First-principles data

Crystal  Symmetry  Case  Theory  Specific surface energy [J m-2]
tetragonal BaSrTiSnO6  I-4, no. 82  (100)-oriented surface, d_slab = 11.3 Å  PBEsol  1.1